Simulation summary

compound  case  method  remark  layer adsorption energy per N atom, referenced to NH3(g) minus 3/2 H2(g), exothermic negative [eV]
N/ScSi(010) with Sc termination, N present as an atomic layer  axes c < a < b, 5.2 N atoms/nm²  BEEF-vdW on rescaled rev-vdW-DF2 geometries  the same calculation in rev-vdW-DF2 missed its lab check on pure metals  -0.04